Simulation summary

[DFT (r2SCAN)] Ta2Nd2O7Cl2 (C2/m), at T = 300 K: 50% quantile of the κ_L-weighted phonon frequency distribution for a 100 nm grain size = 82 cm⁻¹, 90% quantile of the κ_L-weighted phonon frequency distribution for a 100 nm grain size = 288 cm⁻¹
[r2SCAN+rVV10] platinum gold fluoride PtAu2F8 (P-1) (remark: may be too low, without LO-TO splitting): largest phonon frequency in the Brillouin zone = 601 cm⁻¹
[hybrid DFT (HSE06)] orthorhombic GeSe, inner-shell 3d5/2 electrons of Se atoms: core-electron binding energy (CEBE) measured from the VB top = 53.09 eV
[PBEsol + SOC] FeSi-type SnRh: Eliashberg coupling constant λ = 0.14, share of the total EPC constant due to the three lowest-frequency phonon branches = 18 %, critical temperature for superconductivity = 0.00 K, superconducting Tc from anisotropic theory = 0.00 K, renormalized Sommerfeld coefficient γ_0(1 + λ_ep) = 1.3 mJ/(K² mol of formula units), density of states at the Fermi level for both spins = 0.24 per eV per atom